Computed values

Compound & Space group & System & Functional & Remark & Result \\
\hline
Ta8Pt & Fmmm & (001) surface, 20.5 Å film & HSE03 & - & density of states within about 0.2 eV of the Fermi energy 0.778 states/eV per atom \\
Cd$_{3}$Zn$_{4}$O$_{7}$ & R3m & - & r2SCAN & - & calculated largest gap near E$_{F}$ 0.234 eV; calculated energy separation between the highest filled and lowest empty states 0.234 eV \\
CaZrCu$_{2}$ & P4/mmm & Sc at the Zr position (Sc$_\text{Zr}$), 1 in 8 & PBEsol & - & ΔE$_{sub}$ -0.4 eV \\
MoW$_{3}$Pt$_{4}$ & Fmm2 & - & r2SCAN & - & theoretical density 19.40 g cm⁻³; average nearest-neighbor distance ⟨d$_{NN}$⟩ 2.740 Å; unit-cell parameter a 5.480 Å; lattice parameter b 8.978 Å; cell length c 9.936 Å; average distance from Mo to its 12 nearest neighbors 2.787 Å \\
Ti$_{5}$Ru$_{6}$Al & Immm & neutral H interstitial defect (H$_\text{i}$), 24-atom cell & HSE06 & - & density of states within about 0.4 eV of the Fermi energy 0.143 states/eV per atom \\
Mg$_{2}$Ta$_{2}$Ir$_{3}$ & R-3m & Pt at the Ir position (Pt$_\text{Ir}$) (11-fold site), 1 in 12 & r2SCAN+SOC & - & density of states within about 0.4 eV of the Fermi energy 0.334 states/eV per atom \\
cubic double perovskite strontium aluminum niobate & - & Au at the Al position (Au$_\text{Al}$), 1 in 4 & r2SCAN & - & ΔE$_{sub}$ 10.8 eV \\
V$_{2}$RhC & P6$_{3}$/mmc & - & r2SCAN & - & density of states within about 0.2 eV of the Fermi energy 0.737 states/eV per atom \\
dicobalt germanide & P4/nmm & - & SevenNet-l3i5 (machine-learned potential) & - & volume per atom 12 Å³ per atom \\
In$_{2}$Al$_{4}$N$_{3}$P$_{3}$ & P3m1 & neutral N monovacancy (V$_\text{N}$) (site 2 of 3), 48-atom cell & r2SCANh & - & calculated largest gap near E$_{F}$ 0.271 eV; calculated energy separation between the highest filled and lowest empty states 0.000 eV; maximum local spin moment 0.038 μB \\
Fe5Pd7 & C2/m & (100) surface, 19.8 Å film & LDA & - & magnetic moment per atom 1.4 μB per atom \\
Ag3Al4 & R3m & Ga substituting for Al (site 4 of 4), 1 in 16 & r2SCAN & doubtful & density of states within about 0.4 eV of the Fermi energy 0.264 states/eV per atom \\